Simulation summary

clean (110) facet of W, reaction [C4H9S]* + Ru(EtCp)2 → EtCp* + [C4H9S]Ru(EtCp) (Ru(EtCp)2 = bis(ethylcyclopentadienyl)ruthenium) at a full inhibitor layer of butanethiol (bound by BuSH → C4H9S* + ½ H2; 6.1 per nm²), 10 Pa gas pressure, 1.48 nm² cell by transition-state theory on r2SCAN+rVV10 (remark: not checked against measurements; an inhibitor lifts off the surface, over an unknown barrier; from a constrained structure, not a true saddle; its electronic state is in doubt; with estimated vibrations) → log10 of the forward prefactor in s⁻¹ at 250 °C, with the adsorbed state as the initial state 12.6, log10[k(250 °C)/s⁻¹] for the adsorbed precursor state reacting -63.2
clean TiN(100), reaction GaCl3 → GaCl2* + Cl* at a full inhibitor layer of aniline (bound by aniline → C6H6N* + ½ H2; 4.5 per nm²), 10 Pa gas pressure, 1.78 nm² cell by transition-state theory on r2SCAN+rVV10 (remark: not checked against measurements; from a constrained structure, not a true saddle; its electronic state is in doubt; other bonds change too; the top may be a constrained point on the way into the layer; with estimated vibrations) → log10 of the forward prefactor in s⁻¹ at 250 °C, with the adsorbed state as the initial state 13.5, log10[k(250 °C)/s⁻¹] for the adsorbed precursor state reacting 2.6